* regular Si atom (as a self-trapping site) near the interface of HfO2/SiO2 on Si0.75Ge0.25(001) strained to Si, a-SiO<sub>2</sub> region, 2.4 Å from interface 1 (top face of Si<sub>0.75</sub>Ge<sub>0.25</sub>(001) facing SiO<sub>2</sub>), 4-fold coordinated to O: hybrid DFT (HSE06) (remark: one site in one model) total spin moment in charge state 0 0.00 Bohr magnetons
* adjacent Co-on-W and O-on-Se substitution pair in suspended monolayer 2H-WSe<sub>2</sub>: hybrid DFT (HSE06) (remark: such sites, shapes and spins missed their lab check) total spin magnetisation (q = +1) 2 Bohr magnetons, d<sub>min</sub>(Co–O) in charge state +1 2.25 Å, atomic charge of Co by Bader partitioning, total charge +1 0.83 e, d<sub>min</sub>(O–W) in charge state +1 1.99 Å, atomic charge of O by Bader partitioning, total charge +1 -1.14 e, total spin magnetisation (q = 0) 3 Bohr magnetons
* near-interface oxygen interstitial in SiO<sub>2</sub>/4H-SiC(1-100), depth 1.8 Å on the 4H-SiC side of interface 2, 1-C/1-Si bonded at q = +2, 3-fold Si bonded at q = -2: hybrid DFT (HSE06) (remark: one site in one model) total spin moment in charge state +1 1 Bohr magnetons, minimum bond length at the O atom (O–C bond), charge state +1 1.419 Å, IAO atomic charge of O for the defect in charge state +1 -0.65 e, largest Hirshfeld-projected spin on any one atom, an C atom, charge state +1 0.60 Bohr magnetons
* O vacancy complexed with NH near the m-HfO<sub>2</sub>(001)/a-SiO<sub>2</sub> heterointerface, z = 2.0 Å into amorphous SiO<sub>2</sub>, with z = 0 at interface 1: hybrid DFT (HSE06) (remark: one site in one model) total spin moment in charge state +4 0.00 Bohr magnetons
* oxygen vacancy near the a-Y<sub>2</sub>O<sub>3</sub>/a-SiO<sub>2</sub> interface, 4.3 Å from interface 1 in a-Y<sub>2</sub>O<sub>3</sub>, coordinated by 3 Y: hybrid DFT (HSE06) (remark: one site in one model) total spin moment in charge state 0 0.00 Bohr magnetons, shortest Y-Y distance across the vacancy in charge state 0 3.34 Å
* an O vacancy with added N near the interface of SiO2 on Si(001) (model 3), 5.6 Å into the amorphous SiO2 from interface 1: hybrid DFT (HSE06) (remark: one site in one model) total spin moment in charge state 0 1 Bohr magnetons, minimum bond length at the N atom (N–Si bond), charge state 0 1.699 Å, IAO atomic charge of N for the defect in charge state 0 -0.80 e, largest Hirshfeld-projected spin on any one atom, an N atom, charge state 0 0.78 Bohr magnetons
* substitutional Ta on the S site in freestanding 2H-MoS<sub>2</sub> monolayer: hybrid DFT (HSE06) (remark: the spin is unsure; such sites, shapes and spins missed their lab check) total spin magnetisation (q = -1) 2 Bohr magnetons
* V_O with added N near the a-Al<sub>2</sub>O<sub>3</sub>/a-InGaZnO<sub>4</sub> interface, z = 1.2 Å into amorphous Al<sub>2</sub>O<sub>3</sub>, with z = 0 at interface 1: hybrid DFT (HSE06) (remark: one site in one model; the passivant doesn't stay bonded at the defect) total spin moment in charge state +5 0.00 Bohr magnetons, minimum bond length at the N atom (N–O bond), charge state +5 1.088 Å, IAO atomic charge of N for the defect in charge state +5 0.46 e
* interstitial O near the interface of amorphous Al2O3 on bixbyite In2O3(001), 0.0 Å into the amorphous Al2O3 from interface 2, bonded to 1 Al + 1 In + 1 O at charge +2, bonded to 4 In at charge -2: hybrid DFT (HSE06) (remark: one site in one model) total spin moment in charge state +2 0.00 Bohr magnetons, d(O–O), shortest bond of the O atom, q = +2 1.441 Å, IAO atomic charge of O for the defect in charge state +2 -0.45 e
* near-interfacial O_i defect in an a-HfO<sub>2</sub>/a-InGaZn<sub>4</sub>O<sub>7</sub> stack, 2.4 Å from interface 1 in a-HfO<sub>2</sub>, coordinated by 3 Hf and 1 O in the +2 charge state and by 4 Hf in the -2 charge state: hybrid DFT (HSE06) (remark: one site in one model; the defect moves or rebonds away from this site) total spin moment in charge state -2 0.00 Bohr magnetons, minimum bond length at the O atom (O–Hf bond), charge state -2 2.130 Å, IAO atomic charge of O for the defect in charge state -2 -0.81 e
* interstitial H near the Ge(001)/Al<sub>2</sub>O<sub>3</sub> interface, 5.8 Å into the amorphous Al2O3 from interface 2, the lower (001) face of Ge against Al2O3, bonded to 1 O at charge +1, bonded to 2 Al at charge -1: hybrid DFT (HSE06) (remark: one site in one model) total spin moment in charge state +1 0.00 Bohr magnetons, minimum bond length at the H atom (H–O bond), charge state +1 1.015 Å, IAO atomic charge of H for the defect in charge state +1 0.40 e
* V_O with added N near the a-SiO<sub>2</sub>/a-InGaZnO<sub>4</sub> interface, z = 3.1 Å into amorphous InGaZnO<sub>4</sub>, with z = 0 at interface 2: hybrid DFT (HSE06) (remark: one site in one model) total spin moment in charge state +3 2 Bohr magnetons, minimum bond length at the N atom (N–O bond), charge state +3 1.231 Å, IAO atomic charge of N for the defect in charge state +3 -0.23 e, largest Hirshfeld-projected spin on any one atom, an N atom, charge state +3 0.99 Bohr magnetons
* single bromine atom on a pristine suspended single-layer 1H-WSe<sub>2</sub> membrane, in the landing configuration: HSE06-D3(BJ) on r2SCAN+rVV10 geometries magnetic moment from the integrated net spin density 1 Bohr magnetons, calculated band gap at Γ for a periodic sheet of 81 atoms 0.83 eV
* As vacancy near the Al<sub>2</sub>O<sub>3</sub>/cation-terminated In<sub>0.5</sub>Ga<sub>0.5</sub>As(001) interface, site 4.9 Å inside In<sub>0.5</sub>Ga<sub>0.5</sub>As from interface 1, where the upper (001) face of In<sub>0.5</sub>Ga<sub>0.5</sub>As, terminated by cations, meets Al<sub>2</sub>O<sub>3</sub>, with 2 Ga and 2 In nearest neighbours: hybrid DFT (HSE06) (remark: one site in one model) total spin moment in charge state -1 0.00 Bohr magnetons, shortest Ga-In internuclear distance across the vacancy with the defect in charge state -1 2.80 Å
* interstitial O near the interface of amorphous HfO2 on amorphous InGa3Zn2O8, 0.3 Å into the amorphous InGa3Zn2O8 from interface 1, bonded to 1 O + 2 Zn at charge +1, bonded to 2 Hf + 2 Zn at charge -2: hybrid DFT (HSE06) (remark: one site in one model) total spin moment in charge state -2 0.00 Bohr magnetons, minimum bond length at the O atom (O–Zn bond), charge state -2 1.929 Å, IAO atomic charge of O for the defect in charge state -2 -1.07 e
* near-interface V_O–N complex for a-Al<sub>2</sub>O<sub>3</sub> on ZnO(11-20), z = 0.5 Å into amorphous Al<sub>2</sub>O<sub>3</sub>, with z = 0 at interface 1: hybrid DFT (HSE06) (remark: one site in one model) total spin moment in charge state +3 2 Bohr magnetons, minimum bond length at the N atom (N–O bond), charge state +3 1.234 Å, IAO atomic charge of N for the defect in charge state +3 -0.21 e, largest Hirshfeld-projected spin on any one atom, an N atom, charge state +3 1.04 Bohr magnetons
* H interstitial near the a-SiO<sub>2</sub>/β-Ga<sub>2</sub>O<sub>3</sub>(-201) interface, 5.2 Å into the β-Ga2O3 from interface 1, bonded to 1 O at charge +1, bonded to 1 Ga at charge -1: hybrid DFT (HSE06) (remark: one site in one model; its depth differs with its charge) total spin moment in charge state +1 0.00 Bohr magnetons, minimum bond length at the H atom (H–O bond), charge state +1 0.963 Å, IAO atomic charge of H for the defect in charge state +1 0.38 e
* interstitial-type H defect near the interface of a monoclinic ZrO<sub>2</sub>(001) layer on non-crystalline SiO<sub>2</sub>, distance to interface 1 = 0.1 Å, in a-SiO<sub>2</sub>, CN(O) = 1 at q = +1, CN(Si) = 1 and CN(Zr) = 1 at q = -1: hybrid DFT (HSE06) (remark: one site in one model) total spin moment in charge state -1 0.00 Bohr magnetons, minimum bond length at the H atom (H–Si bond), charge state -1 1.573 Å, IAO atomic charge of H for the defect in charge state -1 -0.26 e
* interstitial H near the interface of HfO2 on Ga-terminated GaAs(001), 0.1 Å into the GaAs from interface 2, the lower cation-terminated (001) face of GaAs against HfO2, bonded to 1 O at charge +1, bonded to 1 Ga + 1 Hf at charge -1: hybrid DFT (HSE06) (remark: one site in one model) total spin moment in charge state -1 0.00 Bohr magnetons, minimum bond length at the H atom (H–Ga bond), charge state -1 1.617 Å, IAO atomic charge of H for the defect in charge state -1 -0.17 e
* one Se atom on free-standing monolayer h-BN with a four-atom hole (one N and its three neighbours), at its deepest site: RPBE-D3(0) on r2SCAN+rVV10 geometries (remark: bonds of the sheet break open) magnetic moment from the integrated net spin density 2 Bohr magnetons, maximum magnitude of an atomic moment opposed to the main moment, PAW-sphere integrated 0.22 Bohr magnetons, maximum atomic magnetic moment, absolute value integrated over the PAW sphere 0.47 Bohr magnetons
* interstitial H near the Ge(001)/HfO<sub>2</sub> interface, 0.2 Å into the amorphous HfO2 from interface 1, the upper (001) face of Ge against HfO2, bonded to 1 O at charge +1, bonded to 1 O at charge -1: hybrid DFT (HSE06) (remark: one site in one model; the H stays a proton, with its electrons on the stack's own atoms) total spin moment in charge state 0 1 Bohr magnetons, minimum bond length at the H atom (H–O bond), charge state 0 0.965 Å, IAO atomic charge of H for the defect in charge state 0 0.39 e, largest Hirshfeld-projected spin on any one atom, an Ge atom, charge state 0 0.21 Bohr magnetons
* V_N near the interfaces of SiO<sub>2</sub> on polar-terminated Al<sub>0.25</sub>Ga<sub>0.75</sub>N, 0.7 Å into the Al0.25Ga0.75N from interface 2, the N face, (000-1), of Al0.25Ga0.75N against SiO2, at a site bonded to 1 Al + 2 Ga + 1 Si: hybrid DFT (HSE06) (remark: one site in one model; the defect moves or rebonds away from this site) total spin moment in charge state -1 0.00 Bohr magnetons, shortest Al-Ga internuclear distance across the vacancy with the defect in charge state -1 3.21 Å
* one Ne atom on free-standing monolayer 1H-MoS2 with a vacancy of one Mo and three of its S neighbours (cut from the upper face), at the top-side physisorption well: r2SCAN+rVV10 (remark: the defect has reconstructed, with an atom moved to another site) magnetic moment from the integrated net spin density 0.00 Bohr magnetons
* interstitial O near the Si(001)/Si<sub>4</sub>O<sub>5</sub>N<sub>2</sub> interface, 0.6 Å into the Si from interface 1, bonded to 2 Si at charge 0: hybrid DFT (HSE06) (remark: one site in one model) total spin moment in charge state 0 0.00 Bohr magnetons, minimum bond length at the O atom (O–Si bond), charge state 0 1.629 Å, IAO atomic charge of O for the defect in charge state 0 -0.90 e
* Al_In defect near the interface between amorphous Al<sub>2</sub>O<sub>3</sub> and the amorphous In<sub>3</sub>GaZn<sub>2</sub>O<sub>8</sub> beneath it, 6.6 Å from interface 1 in a-In<sub>3</sub>GaZn<sub>2</sub>O<sub>8</sub>, coordinated by 6 O: hybrid DFT (HSE06) (remark: one site in one model) total spin moment in charge state 0 0.00 Bohr magnetons, minimum bond length at the Al atom (Al–O bond), charge state 0 1.873 Å, IAO atomic charge of Al for the defect in charge state 0 1.17 e
* N vacancy with added 2 F near the interface of pseudomorphic Al0.25Ga0.75N on GaN(0001), 1.0 Å into the Al0.25Ga0.75N from interface 1, the Ga face, (0001), of GaN against Al0.25Ga0.75N: hybrid DFT (HSE06) (remark: one site in one model) total spin moment in charge state +1 0.00 Bohr magnetons
* O dangling bond (backed by one Ge) with added H near the interface of GeO2 on Ge(111), z = 5.3 Å into amorphous GeO<sub>2</sub>, with z = 0 at interface 2: hybrid DFT (HSE06) (remark: one site in one model) total spin moment in charge state 0 0.00 Bohr magnetons
* interstitial Si near the interface of HfO2/SiO2 on Si(001), 2.6 Å into the amorphous SiO2 from interface 1, the upper (001) face of Si against SiO2, bonded to 2 O at charge +2, bonded to 1 O + 2 Si at charge -2: hybrid DFT (HSE06) (remark: one site in one model; the defect moves or rebonds away from this site) total spin moment in charge state -1 1 Bohr magnetons, minimum bond length at the Si atom (Si–O bond), charge state -1 1.635 Å, IAO atomic charge of Si for the defect in charge state -1 0.36 e, largest Hirshfeld-projected spin on any one atom, an Si atom, charge state -1 0.59 Bohr magnetons
* single Se atom on suspended graphene containing a Stone–Wales defect, at the saddle point for passage through the sheet: r2SCAN+rVV10 (remark: bonds of the sheet break open; the atom heals the defect) magnetic moment from the integrated net spin density 0.00 Bohr magnetons
* near-interface hydrogen interstitial in Al<sub>2</sub>O<sub>3</sub>/4H-SiC(0001), Al<sub>2</sub>O<sub>3</sub>/4H-SiC interface 2 (C face, (000-1)), 5.1 Å into the 4H-SiC, bonded to 1 C and 1 Si for q = +1, to 3 Si for q = -1: hybrid DFT (HSE06) (remark: one site in one model) total spin moment in charge state +1 0.00 Bohr magnetons, minimum bond length at the H atom (H–C bond), charge state +1 1.110 Å, IAO atomic charge of H for the defect in charge state +1 0.26 e
* an O vacancy with added 2 H near the interface of orthorhombic Hf0.5Zr0.5O2(100) on amorphous SiO2, 1.8 Å into the orthorhombic Hf0.5Zr0.5O2 from interface 1: hybrid DFT (HSE06) (remark: one site in one model; the passivant doesn't stay bonded at the defect; the defect moves or rebonds away from this site) total spin moment in charge state +4 0.00 Bohr magnetons
* F_Te defect in a free-standing GaTe monolayer: hybrid DFT (HSE06) (remark: such sites, shapes and spins missed their lab check) total spin magnetisation (q = -1) 0.0 Bohr magnetons, d<sub>min</sub>(F–Ga) in charge state -1 1.92 Å, atomic charge of F by Bader partitioning, total charge -1 -0.82 e